Ca4Zn2Ga (space group R-3m) by r²SCAN → quadrupole coupling size (Ga) 0.593 MHz, highest NQR line (Ga) 0.297 MHz
SrInSnBi (space group No. 47) by r2SCAN+rVV10 → quadrupole coupling size (In) 125 MHz, highest NQR line (In) 20.1 MHz, field gradient Vzz (Sn) -17.9 ×10²¹ V/m², field gradient's asymmetry (Sn) 0.83, field gradient Vzz (Bi) 49.3 ×10²¹ V/m², field gradient's asymmetry (Bi) 0.49
Al2BiAs (space group No. 122) by r2SCAN+rVV10 → quadrupole coupling size (Bi) 26.6 MHz, highest NQR line (Bi) 4.44 MHz, field gradient Vzz (As) 1.33 ×10²¹ V/m², field gradient's asymmetry (As) 0.00, quadrupole coupling size (As) 10.0 MHz, highest NQR line (As) 5.00 MHz
Na4In3AlSe8 (space group R-3m) by r²SCAN → quadrupole coupling size (Al) 0.427 MHz, highest NQR line (Al) 0.128 MHz
CeGa2Al2 (space group No. 139) by r²SCAN → quadrupole coupling size (Al) 4.35 MHz, highest NQR line (Al) 1.31 MHz
Hf2Zn2Al (space group No. 127) by r²SCAN → quadrupole coupling size (Zn) 15.0 MHz, highest NQR line (Zn) 4.11 MHz, field gradient Vzz (Al) 0.71 ×10²¹ V/m², field gradient's asymmetry (Al) 0.00, quadrupole coupling size (Al) 2.53 MHz, highest NQR line (Al) 0.758 MHz
Rh2FeAl (space group No. 123) by r²SCAN → quadrupole coupling size (Al) 1.51 MHz, highest NQR line (Al) 0.453 MHz
CaSc2S4 (space group No. 63) by r²SCAN → quadrupole coupling size (Sc) 11.0 MHz, highest NQR line (Sc) 2.33 MHz
PdPtAuAl (space group P4mm) by r²SCAN → quadrupole coupling size (Al) 2.36 MHz, highest NQR line (Al) 0.707 MHz
Hg(OH)F (space group P212121) by r²SCAN → quadrupole coupling size (H) 0.155 MHz, highest NQR line (H) 0.119 MHz, field gradient Vzz (F) 1.99 ×10²¹ V/m², field gradient's asymmetry (F) 0.75
LaRuH5 (space group No. 11) by r²SCAN → quadrupole coupling size (Ru) 98.6 MHz, highest NQR line (Ru) 28.8 MHz
Sc2NiCu (space group No. 123) by r²SCAN → quadrupole coupling size (Ni) 0.746 MHz, highest NQR line (Ni) 0.373 MHz, field gradient Vzz (Cu) -0.24 ×10²¹ V/m², field gradient's asymmetry (Cu) 0.00, quadrupole coupling size (Cu) 1.27 MHz, highest NQR line (Cu) 0.636 MHz
ZnV2Te4 (space group No. 141) by r2SCAN+rVV10 → quadrupole coupling size (V) 6.31 MHz, highest NQR line (V) 1.26 MHz, field gradient Vzz (Te) -8.99 ×10²¹ V/m², field gradient's asymmetry (Te) 0.89
Sc2Au8Al (space group Immm) by r²SCAN → quadrupole coupling size (Al) 13.3 MHz, highest NQR line (Al) 3.92 MHz
Zr6NiS2 (space group No. 189) by r²SCAN → quadrupole coupling size (S) 2.59 MHz, highest NQR line (S) 1.30 MHz
Zr5Co2Pd (space group No. 140) by r²SCAN → quadrupole coupling size (Pd) 117 MHz, highest NQR line (Pd) 35.2 MHz
Na2Nb2MoS6 (space group No. 155) by r²SCAN → quadrupole coupling size (Nb) 39.0 MHz, highest NQR line (Nb) 6.50 MHz, field gradient Vzz (Mo) -4.11 ×10²¹ V/m², field gradient's asymmetry (Mo) 0.00, quadrupole coupling size (Mo) 2.19 MHz, highest NQR line (Mo) 0.657 MHz
RbInUBr6 (space group P-31c) by r2SCAN+U → quadrupole coupling size (In) 29.9 MHz, highest NQR line (In) 4.98 MHz, field gradient Vzz (Br) 8.47 ×10²¹ V/m², field gradient's asymmetry (Br) 0.89, quadrupole coupling size (Br) 63.2 MHz, highest NQR line (Br) 35.6 MHz
Ca2MnHfO6 (space group No. 14) by r2SCAN+U → quadrupole coupling size (Mn) 2.34 MHz, highest NQR line (Mn) 0.639 MHz, field gradient Vzz (Hf) -2.90 ×10²¹ V/m², field gradient's asymmetry (Hf) 0.91, quadrupole coupling size (Hf) 236 MHz, highest NQR line (Hf) 46.1 MHz
CsScSnF6 (space group No. 143) by r²SCAN → quadrupole coupling size (Sc) 16.2 MHz, highest NQR line (Sc) 3.47 MHz, field gradient Vzz (Sn) -15.3 ×10²¹ V/m², field gradient's asymmetry (Sn) 0.00
C5H3AgBrNO3S (space group No. 15) by r2SCAN+rVV10 → quadrupole coupling size (Br) 570 MHz, highest NQR line (Br) 286 MHz
MgZrTi2C (space group No. 123) by r²SCAN → quadrupole coupling size (Zr) 85.1 MHz, highest NQR line (Zr) 25.5 MHz, field gradient Vzz (Ti) -11.4 ×10²¹ V/m², field gradient's asymmetry (Ti) 0.04, quadrupole coupling size (Ti) 68.0 MHz, highest NQR line (Ti) 14.6 MHz
SrAlON (space group No. 29) by r²SCAN → quadrupole coupling size (Al) 6.79 MHz, highest NQR line (Al) 1.88 MHz, field gradient Vzz (O) 1.47 ×10²¹ V/m², field gradient's asymmetry (O) 0.55, quadrupole coupling size (O) 0.910 MHz, highest NQR line (O) 0.259 MHz
CsK2BP2 (space group No. 15) by r2SCAN+rVV10 → quadrupole coupling size (K) 2.70 MHz, highest NQR line (K) 1.49 MHz, field gradient Vzz (B) -2.92 ×10²¹ V/m², field gradient's asymmetry (B) 0.02, quadrupole coupling size (B) 2.86 MHz, highest NQR line (B) 1.43 MHz
Cr2CoRh (space group Pmmm) by r²SCAN → quadrupole coupling size (Co) 42.5 MHz, highest NQR line (Co) 8.82 MHz, field gradient Vzz (Rh) 3.00 ×10²¹ V/m², field gradient's asymmetry (Rh) 0.47
Hf6CoSb2 (space group No. 189) by r²SCAN → quadrupole coupling size (Sb) 33.6 MHz, highest NQR line (Sb) 10.1 MHz
Ba2CaAg3Sn4 (space group No. 115) by r²SCAN → quadrupole coupling size (Ca) 1.08 MHz, highest NQR line (Ca) 0.231 MHz
YBi(BO3)2 (space group No. 148) by r²SCAN → quadrupole coupling size (O) 3.61 MHz, highest NQR line (O) 0.993 MHz
Zn2InGa6 (space group C2/m) by r²SCAN → quadrupole coupling size (In) 147 MHz, highest NQR line (In) 24.2 MHz
LaZn2Al2 (space group No. 139) by r²SCAN → quadrupole coupling size (Zn) 11.1 MHz, highest NQR line (Zn) 3.32 MHz, field gradient Vzz (Al) 0.21 ×10²¹ V/m², field gradient's asymmetry (Al) 0.00, quadrupole coupling size (Al) 0.758 MHz, highest NQR line (Al) 0.227 MHz
Hf4ON (space group No. 109) by r²SCAN → quadrupole coupling size (N) 0.422 MHz, highest NQR line (N) 0.322 MHz
La2Pd2Sn (space group No. 127) by r²SCAN → quadrupole coupling size (Pd) 229 MHz, highest NQR line (Pd) 67.3 MHz, field gradient Vzz (Sn) 7.02 ×10²¹ V/m², field gradient's asymmetry (Sn) 0.00